Computed values

PET-OMat-S (machine-learned potential) run on TaTi₂Si₃C₆ in P3m1 finished: compression modulus = 178 GPa
MACE-MPA-0 (machine-learned potential) run on TiIr2Al5 in I4/mmm finished: compression modulus = 142 GPa
SevenNet-0 (machine-learned potential) run on BaAuLiGe2 in I-4m2 finished: compression modulus = 46 GPa
hybrid DFT (HSE06) run on Mn5Pb2Al in I4/mmm (remark: doubtful: it relaxed to a cell whose proportions differ from the given one's by over 8%) finished: compression modulus = 40 GPa
DFT-PBEsol run on YTi3N4 in P63/mmc finished: compression modulus = 258 GPa
DFT (r2SCAN) run on HfZrTi₂V₂Ru₂ in P4̄m2 (remark: not the ground state; doubtful) finished: compression modulus = 156 GPa
MACE-MPA-0 (machine-learned potential) run on NbPt6Sn in P4/mmm finished: compression modulus = 211 GPa
PET-OMat-S (machine-learned potential) run on Na₉NTe₃ in Pm3̄m finished: compression modulus = 23 GPa
PBEsol+SOC run on TaRu₃ in Pm3̄m, at the lattice parameters of VRu₃ finished: compression modulus = 423 GPa
PET-OMat-S (machine-learned potential) run on NdMnOTe₂ in C2/m finished: compression modulus = 63 GPa
SevenNet-l3i5 (machine-learned potential) run on HfZr₂TiN₂ in Pm finished: compression modulus = 175 GPa
GFN1-xTB (tight binding) run on Pb₅STe₄ in R3̄m finished: compression modulus = 100 GPa